When the band of the symmetric Si-C stretch of CH3 bonded to Si (one mode per cell) at the reacting site after the step N-H* + SiMe3(NMe2) → N-SiMe3* + HNMe2 on a-Si3N4 with NH2 and NH surface densities of 4.3 and 4.3 nm⁻² (cell covering 1.2 square nanometres) is calculated with r2SCAN+rVV10 (remark: such values missed their lab check in r2SCAN+rVV10; one small patch, and a learned potential made the glass; the product may have lower forms; less sure, as it couples to atoms that were held), the ν̃_harm is 642 cm-1 and the harmonic wavenumber ν̃ of the deuterated analogue (D instead of H) is 572 cm-1.
When an O atom (bonded to 3 Ga; 3.18 Å from the defect) at interstitial H (charge -1; as a hydroxyl; nearest metals Ga at 2.2 Å, Zn at 2.5 Å, Ga at 2.5 Å, Ga at 2.7 Å and Ga at 3.1 Å) in amorphous Ga-Zn oxide (Ga:Zn = 5:1) is calculated with r2SCAN (remark: not checked against measurements; a learned potential made the glass; metals trap two of the electrons; includes a lasting rearrangement of the glass; without the cell's charged background, about 0.2 eV higher per unit of positive charge; with the core hole its sign may differ), the initial-state contribution to the O 1s binding energy shift from the average over O atoms in the defect-free film is -0.52 eV and the O 1s binding energy shift without final-state effects, relative to the same atom in the absence of the defect is -0.15 eV.
When one impact of a neutral 25 eV Ar atom on α-quartz SiO2(0001) with 9.7 geminal silanols per nm², after adding 2.8 HF per nm² (incident along the normal, aimed at a point 0.1 Å from the highest Si atom, on a line that passes 1.57 Å from H 1.6 Å above the top and 1.78 Å from O 1.6 Å above the top, slab at 0 K, at the moment of the greatest force on the projectile) is calculated with r2SCAN molecular dynamics (remark: the total energy wasn't well conserved; one trajectory, not a mean), the kinetic energy of the projectile is 10.23 eV.
When Ga on Si's site next to interstitial Fe in diamond cubic Si (Fd-3m) (net spin 4 μB at charge +1 and 3 μB at charge 0) is calculated with DD-r2SCAN, the (1+/0) donor level above the valence band is 0.19 eV and the (1+/0) donor level below the conduction band is 0.96 eV.
We ran ωB97M-V/SMD//B3LYP-D4 with 12 explicit outer waters on aqueous [Fe(C4H2O4)(H2O)4]⁺ (octahedral, sextet, ligand bound by 2 carboxyl O; ligand, in any protonation state: maleate) and found that its total IAO charge on the outer water molecules is 0.43 e.
We ran r2SCAN on the Ta_Mo + N_i defect complex in Mo (No. 229) (1.96 Å pair in a 108-site cell, 4 host atoms common to both first shells, N–Mo coordination number 5) and found that its minimum N-Mo distance is 1.91 Å.
We ran r2SCAN+rVV10 on one Hf atom on free-standing monolayer 1H-MoSe2 with two neighbouring empty Se columns (remark: not checked against measurements; leaving the opening costs more; at its deepest site the atom has taken the place of one Mo, which it pushed off) and found that its activation energy for penetration of the sheet from its lowest-energy site is 1.46 eV.
When the band of the O-H stretch of hydrogen-bonded OH bonded to two Hf (the higher in wavenumber of 2 such; one mode per cell) at the reacting site after the step O-H* + MoOCl4 → O-MoOCl3* + HCl on hydroxylated monoclinic HfO2(-111) with terminal and bridging OH densities of 2.3 and 2.3 nm⁻² respectively (cell covering 1.3 square nanometres) is calculated with PBEsol (remark: not checked against measurements; other bonds also changed, which the equation doesn't show; the product may have lower forms; rough, from few k-points), the IR band intensity per simulation cell (sum over both field directions parallel to the surface) is 2100 km/mol.
When the reaction In* + 3 F* + THF(g) → In vacancy + InF3(THF)(g) at a top In atom (originally bonded to 6 F) on InF3(01-12) (1.17 nm² cell) is calculated with ωB97M-V//r2SCAN+rVV10 (remark: not checked against measurements), the total reaction energy per atom removed is 3.51 eV.
When the gas-phase abstraction Al(N(CH3)2)3 + NH2 → Al(CH3NCH2)(N(CH3)2)2 + NH3 is calculated with r2SCAN-D4//ωB97X-D3(BJ) (remark: the same calculation in ωB97M-V missed its lab check on activation energies; the saddle lies below the separated products), the enthalpy of the doublet transition state relative to the separated reactants at 298 K is -130.4 kJ mol⁻¹.
When RbNbO3 perovskite (stress-free, space group Amm2, pseudocubic axes a ≤ b ≤ c) is calculated with PBEsol on r2SCAN+rVV10 geometries (remark: not checked against measurements; the perovskite cell is probably only metastable; one mode may be slightly unstable), the average Born effective charge of O along the a axis is -3.28 e, the mean O BEC along b is -2.65 e and the mean cc component of the Born effective charge tensor of O is -2.65 e.
When the reaction Ni(PF3)4* → Ni(PF3)4(g) at the added Ni atom (originally bonded to 3 Ni) on adatom on Ni(111) (simulation cell with a 1.30 nm² cross-section parallel to the surface) is calculated with r2SCAN+rVV10 (remark: not checked against measurements; a state may be metastable), the desorption energy of the volatile etch product is 0.71 eV.
We ran RPBE on a 4-atom Zn cluster on TiN(111) terminated by a complete O layer at the positions of the next N layer (minimum-energy configuration found, non-reacted with the surface) (remark: the same calculation in r2SCAN+rVV10 missed its lab check; a larger cell may hold a lower, longer shape; an idealized termination) and found that its energy released per atom when isolated adatoms aggregate into the cluster (positive if exothermic) is 0.28 eV, its E_detach (one atom to an isolated adatom) is 0.46 eV, its formation energy per metal atom (reference: bulk metal) is 0.45 eV, its binding energy per atom relative to free atoms (positive = bound) is 0.29 eV and its energy to split into supported clusters of 2 and 2 atoms is 1.04 eV.
When an O atom (bonded to 1 H at 0.98 Å, 1 Fe at 2.18 Å and 2 In at 2.32 to 2.37 Å; bonded to the added H and Fe; 4.5 Å into the bixbyite In2O3 from the interface) at Fe on In's site with added H (charge +1; spin moment 5 μB; 3.8 Å into the bixbyite In2O3 from the interface) in a stack of amorphous Al2O3 film on bixbyite-phase In2O3(001) is calculated with HSE06 ΔSCF (remark: atoms' shifts narrowly missed their lab check; one small model of the interface; the mean of any spin-split line), the O 1s BE shift vs. the same atom without the defect is 1.99 eV.
We ran r2SCAN on an O atom (bonded to 1 In, 1 Ga and 1 Zn; 2.67 Å from the defect) at an O vacancy (charge 0; the missing O was bonded to 1 In and 2 Ga; nearest metals Ga at 1.6 Å, In at 1.9 Å, Ga at 2.4 Å, Zn at 2.8 Å and In at 3.6 Å) in amorphous In-Ga-Zn oxide (In:Ga:Zn = 1:2:1) (remark: not checked against measurements; a learned potential made the glass; with the core hole its sign may differ) and found that its initial-state contribution to the O 1s binding energy shift from the average over O atoms in the defect-free film is 0.22 eV and its O 1s binding energy shift without final-state effects, relative to the same atom in the absence of the defect is 0.11 eV.
We ran LAK on r2SCAN geometries on an O atom (bonded to 2 Ga and 1 Zn; 3.40 Å from the defect) at an O vacancy holding one H (charge +1; as H on metal; the missing O was bonded to 2 Ga and 1 Zn; nearest metals Ga at 1.7 Å, Zn at 1.8 Å, Ga at 3.0 Å, Zn at 3.3 Å and Ga at 3.5 Å) in amorphous oxide of Ga and Zn in the atomic ratio 2:1 (remark: such values missed their lab check; a learned potential made the glass) and found that its C_Q(¹⁷O) is 5.17 MHz.